Relaxed structures from a DFT study of cyclo[CH(SiH)CHCHCHCH] adsorbed on Si-terminated Mo5Si3(110)

They can include metastable forms and reference structures, such as a clean host or a free molecule. Learned potentials proposed many of the starting structures, and made any amorphous part.

A slab (C5H6Mo30Si25), relaxed in rev-vdW-DF2 with the first 21 atoms held:
66
Lattice="10.0396 0 0 -0.743 10.012 0 0 0 25" pbc="T T F"
Si 9.141 0.834 6
Si 7.344 2.503 6
Si 5.547 4.172 6
Si 3.75 5.84 6
Si 1.953 7.509 6
Si 0.156 9.178 6
Mo 6.842 0.161 7.01
Mo 1.4 1.508 7.01
Mo 3.248 3.498 7.01
Mo 7.846 4.845 7.01
Mo -0.346 6.835 7.01
Mo 4.251 8.183 7.01
Si 4.121 0.834 7.129
Si 0.527 4.172 7.129
Si 6.973 7.509 7.129
Mo 8.93 2.409 8.058
Mo 5.758 2.597 8.058
Mo 5.335 5.746 8.058
Mo 2.164 5.935 8.058
Mo 1.741 9.083 8.058
Mo 8.61 9.272 8.058
Si 0.308 7.498 9.343
Mo 5.002 0.001 9.42
Si 0.798 0.815 9.368
Si 7.462 0.832 9.365
Mo 3.253 1.65 9.424
Mo 1.417 3.336 9.421
Si 3.88 4.192 9.379
Si 7.213 4.2 9.409
Mo 7.854 6.686 9.43
Si 3.605 7.47 9.383
Mo 6.08 8.315 9.415
Mo -0.342 4.983 9.526
Mo 8.93 2.431 10.72
Mo 5.763 2.576 10.724
Mo 8.582 9.298 10.727
Mo 5.374 5.726 10.785
Mo 2.139 5.869 10.81
Mo 1.739 9.068 10.754
Mo 6.804 0.116 11.708
Mo 1.409 1.478 11.715
Mo 3.285 3.409 11.694
Mo -0.416 7 11.669
Mo 4.244 8.179 11.696
Si 4.123 0.797 11.839
Si 6.932 7.526 11.81
Si 0.642 4.014 11.887
Mo 7.856 4.801 11.934
Si 9.127 0.861 12.744
Si 7.317 2.421 12.762
Si 5.519 4.075 12.804
Si 3.786 5.807 12.818
Si 1.887 7.482 12.842
Si 0.108 9.221 12.801
Si -0.246 5.501 13.531
H 8.322 4.829 13.813
C 3.304 5.97 14.709
C 1.993 6.809 14.677
C 0.854 5.81 15.088
H 4.133 6.483 15.223
C 2.911 4.672 15.332
H 2.033 7.654 15.381
H 3.628 3.875 15.531
C 1.587 4.585 15.543
H 1.074 3.707 15.942
H 0.187 6.24 15.856

A slab (C5H6Mo30Si25), relaxed in rev-vdW-DF2 with the first 21 atoms held:
66
Lattice="10.0396 0 0 -0.743 10.012 0 0 0 25" pbc="T T F"
Si 9.141 0.834 6
Si 7.344 2.503 6
Si 5.547 4.172 6
Si 3.75 5.84 6
Si 1.953 7.509 6
Si 0.156 9.178 6
Mo 6.842 0.161 7.01
Mo 1.4 1.508 7.01
Mo 3.248 3.498 7.01
Mo 7.846 4.845 7.01
Mo -0.346 6.835 7.01
Mo 4.251 8.183 7.01
Si 4.121 0.834 7.129
Si 0.527 4.172 7.129
Si 6.973 7.509 7.129
Mo 8.93 2.409 8.058
Mo 5.758 2.597 8.058
Mo 5.335 5.746 8.058
Mo 2.164 5.935 8.058
Mo 1.741 9.083 8.058
Mo 8.61 9.272 8.058
Mo 4.996 0.01 9.428
Si 0.757 0.849 9.389
Si 7.457 0.868 9.38
Mo 3.238 1.649 9.427
Mo 1.41 3.357 9.423
Si 3.892 4.171 9.372
Si 7.187 4.152 9.377
Mo -0.358 4.986 9.412
Mo 7.849 6.683 9.428
Si 0.286 7.502 9.378
Si 3.642 7.488 9.38
Mo 6.101 8.338 9.432
Mo 2.153 5.918 10.741
Mo 1.753 9.118 10.724
Mo 8.596 9.241 10.739
Mo 8.962 2.421 10.762
Mo 5.738 2.56 10.816
Mo 5.323 5.781 10.789
Mo 6.835 0.082 11.695
Mo 3.192 3.468 11.731
Mo 7.908 4.863 11.67
Mo -0.346 6.817 11.727
Mo 4.258 8.245 11.723
Si 4.131 0.853 11.85
Mo 1.415 1.499 11.764
Si 0.521 4.181 11.81
Si 6.988 7.477 11.85
Si 1.947 7.545 12.731
Si 9.129 0.783 12.767
Si 7.365 2.471 12.826
Si 5.606 4.237 12.76
Si 0.154 9.169 12.769
Si 3.714 5.907 12.855
Si 2.998 4.029 14.18
C 6.738 2.677 14.673
C 5.788 3.915 14.652
H 1.756 4.359 14.963
H 6.158 0.526 15.144
C 5.834 1.568 15.111
H 6.234 4.808 15.114
H 7.625 2.796 15.322
C 4.452 3.49 15.318
C 4.606 1.998 15.447
H 3.798 1.349 15.792
H 4.308 3.962 16.308

A slab (C5H6Mo30Si25), relaxed in rev-vdW-DF2 with the first 21 atoms held:
66
Lattice="10.0396 0 0 -0.743 10.012 0 0 0 25" pbc="T T F"
Si 9.141 0.834 6
Si 7.344 2.503 6
Si 5.547 4.172 6
Si 3.75 5.84 6
Si 1.953 7.509 6
Si 0.156 9.178 6
Mo 6.842 0.161 7.01
Mo 1.4 1.508 7.01
Mo 3.248 3.498 7.01
Mo 7.846 4.845 7.01
Mo -0.346 6.835 7.01
Mo 4.251 8.183 7.01
Si 4.121 0.834 7.129
Si 0.527 4.172 7.129
Si 6.973 7.509 7.129
Mo 8.93 2.409 8.058
Mo 5.758 2.597 8.058
Mo 5.335 5.746 8.058
Mo 2.164 5.935 8.058
Mo 1.741 9.083 8.058
Mo 8.61 9.272 8.058
Mo 4.998 0.003 9.418
Si 0.791 0.815 9.374
Si 7.467 0.831 9.37
Mo 3.246 1.647 9.425
Mo 1.413 3.338 9.435
Si 3.871 4.188 9.376
Si 7.216 4.181 9.388
Mo 7.854 6.688 9.421
Si 0.299 7.499 9.373
Si 3.604 7.476 9.371
Mo 6.082 8.319 9.414
Mo -0.341 4.984 9.518
Mo 8.944 2.434 10.726
Mo 5.743 2.559 10.712
Mo 8.59 9.269 10.72
Mo 5.367 5.739 10.758
Mo 2.147 5.885 10.802
Mo 1.744 9.085 10.762
Mo 6.821 0.135 11.713
Mo 1.407 1.486 11.724
Mo 3.273 3.411 11.697
Mo -0.441 6.897 11.745
Mo 4.266 8.197 11.667
Si 4.123 0.8 11.846
Mo 7.818 4.857 11.787
Si 6.931 7.53 11.813
Si 0.627 4.076 11.925
Si 9.117 0.846 12.748
Si 7.328 2.462 12.736
Si 5.534 4.078 12.767
Si 3.807 5.809 12.793
Si 1.901 7.496 12.81
Si 0.097 9.193 12.781
Si -0.247 5.43 13.737
H 8.713 4.636 14.452
C 3.437 6.093 14.682
C 2.119 6.925 14.653
C 1.011 5.948 15.128
H 4.289 6.641 15.117
H 2.183 7.804 15.314
C 3.074 4.839 15.407
H 3.803 4.064 15.645
C 1.756 4.763 15.657
H 0.341 6.412 15.875
H 1.255 3.917 16.132

A slab (C5H6Mo30Si25), relaxed in rev-vdW-DF2 with the first 21 atoms held:
66
Lattice="10.0396 0 0 -0.743 10.012 0 0 0 25" pbc="T T F"
Si 9.141 0.834 6
Si 7.344 2.503 6
Si 5.547 4.172 6
Si 3.75 5.84 6
Si 1.953 7.509 6
Si 0.156 9.178 6
Mo 6.842 0.161 7.01
Mo 1.4 1.508 7.01
Mo 3.248 3.498 7.01
Mo 7.846 4.845 7.01
Mo -0.346 6.835 7.01
Mo 4.251 8.183 7.01
Si 4.121 0.834 7.129
Si 0.527 4.172 7.129
Si 6.973 7.509 7.129
Mo 8.93 2.409 8.058
Mo 5.758 2.597 8.058
Mo 5.335 5.746 8.058
Mo 2.164 5.935 8.058
Mo 1.741 9.083 8.058
Mo 8.61 9.272 8.058
Mo 5.007 0.014 9.411
Si 0.798 0.833 9.393
Si 7.478 0.834 9.364
Mo 3.243 1.657 9.408
Mo 1.414 3.356 9.434
Si 3.88 4.185 9.39
Si 7.208 4.184 9.38
Mo -0.353 4.988 9.434
Mo 7.853 6.693 9.409
Si 0.293 7.512 9.372
Si 3.615 7.5 9.404
Mo 6.081 8.329 9.413
Mo 8.982 2.429 10.725
Mo 5.745 2.59 10.734
Mo 8.59 9.277 10.741
Mo 5.348 5.761 10.781
Mo 2.151 5.873 10.809
Mo 1.738 9.09 10.764
Mo 6.855 0.195 11.693
Mo 3.241 3.419 11.742
Mo 7.839 4.837 11.735
Mo -0.456 6.764 11.672
Si 4.116 0.816 11.751
Mo 1.468 1.476 11.822
Si 6.96 7.511 11.768
Mo 4.3 8.269 11.797
Si 0.543 4.139 11.861
Si 1.788 7.455 12.708
Si 9.121 0.869 12.78
Si 7.362 2.51 12.754
Si 5.527 4.124 12.788
Si 3.736 5.743 12.825
Si -0.057 9.012 12.856
Si 2.143 0.352 14.1
H 5.794 7.581 14.244
C 4.728 7.798 14.16
C 4.201 9.09 14.201
H 4.835 9.975 14.311
C 3.694 6.75 14.491
C 2.383 7.591 14.507
C 2.781 9.087 14.713
H 1.627 7.229 15.218
H 1.554 0.86 15.389
H 3.906 6.192 15.418
H 2.834 9.328 15.798

A slab (C5H6Mo30Si25), relaxed in rev-vdW-DF2 with the first 21 atoms held:
66
Lattice="10.0396 0 0 -0.743 10.012 0 0 0 25" pbc="T T F"
Si 9.141 0.834 6
Si 7.344 2.503 6
Si 5.547 4.172 6
Si 3.75 5.84 6
Si 1.953 7.509 6
Si 0.156 9.178 6
Mo 6.842 0.161 7.01
Mo 1.4 1.508 7.01
Mo 3.248 3.498 7.01
Mo 7.846 4.845 7.01
Mo -0.346 6.835 7.01
Mo 4.251 8.183 7.01
Si 4.121 0.834 7.129
Si 0.527 4.172 7.129
Si 6.973 7.509 7.129
Mo 8.93 2.409 8.058
Mo 5.758 2.597 8.058
Mo 5.335 5.746 8.058
Mo 2.164 5.935 8.058
Mo 1.741 9.083 8.058
Mo 8.61 9.272 8.058
Mo 5 0.023 9.429
Si 0.79 0.839 9.375
Si 7.462 0.839 9.372
Mo 3.233 1.667 9.446
Si 3.868 4.16 9.388
Si 7.215 4.177 9.375
Mo -0.366 5.003 9.418
Mo 7.852 6.696 9.424
Si 0.277 7.512 9.373
Si 3.623 7.514 9.371
Mo 6.085 8.333 9.428
Mo 1.4 3.361 9.507
Mo 8.951 2.433 10.713
Mo 5.735 2.613 10.746
Mo 5.339 5.753 10.71
Mo 2.166 5.91 10.729
Mo 1.738 9.095 10.735
Mo 8.603 9.277 10.709
Mo 6.829 0.17 11.721
Mo 7.842 4.864 11.722
Mo -0.354 6.859 11.725
Mo 4.26 8.219 11.716
Si 4.121 0.837 11.808
Mo 1.349 1.428 11.821
Si 6.975 7.515 11.83
Mo 3.301 3.554 11.909
Si 0.463 4.265 11.866
Si 7.364 2.509 12.739
Si 1.962 7.499 12.737
Si 9.086 0.815 12.761
Si 5.609 4.218 12.822
Si 3.807 5.933 12.763
Si 0.14 9.13 12.814
Si 1.554 2.925 13.673
H 3.069 3.557 13.73
H 0.817 5.625 15.241
C 1.092 3.383 15.487
H 0.054 3.054 15.64
C 1.436 4.813 15.617
C 2.204 2.66 16.158
C 2.666 4.908 16.213
H 2.256 1.579 16.272
H 3.215 5.831 16.395
C 3.141 3.585 16.539
H 4.1 3.362 17.004
